Computed values

orthorhombic Mg2GaSbN4 (space group Pmn2_1), Hg-on-Ga substitution, site fraction 1/4 by r²SCAN+rVV10 → cell spin magnetic moment 1 μB, maximum spin magnetic moment on a single atom 0.448 μB
orthorhombic W2IrRh5 (space group Amm2) by DFT (PBEsol) → formation energy -0.32 eV atom⁻¹